Simulation summary

At the HSE level, monoclinic Mn$_{3}$FeCl$_{8}$ (space group C2/m) shows a sizes of the largest moments within atomic spheres (Mn) of 4.50 μB and a sizes of the largest moments within atomic spheres (Fe) of 3.64 μB.

At the HSE level, orthorhombic TiTaO$_{4}$ (space group Cmm2) shows a sizes of the largest moments within atomic spheres (Ti) of 0.69 μB.

According to HSE, tetragonal Sr$_{2}$CaCu$_{3}$O$_{6}$ (space group P4/mmm) has a sizes of the largest moments within atomic spheres (Cu) of 0.57 μB.

At the HSE level, PaTiCl6 (space group C2/m) shows a sizes of the largest moments within atomic spheres (Ti) of 1.50 μB and a sizes of the largest moments within atomic spheres (Pa) of 0.96 μB.

According to HSE, Rb2Fe2O(AsO4)2 (space group Pnma) has a sizes of the largest moments within atomic spheres (Fe) of 3.99 μB and a sizes of the largest moments within atomic spheres (O) of 0.14 μB.

At the HSE level, cubic Cs$_{4}$NaCr$_{3}$Br$_{12}$ (space group Im$\bar{3}$m) shows a sizes of the largest moments within atomic spheres (Cr) of 3.39 μB.

At the HSE level, Fr₂UF₇ (space group C2/c, #15) shows a sizes of the largest moments within atomic spheres (U) of 0.87 μB.

At the HSE level, monoclinic KGeWO$_{5}$ (space group C2/c) shows a sizes of the largest moments within atomic spheres (W) of 0.42 μB.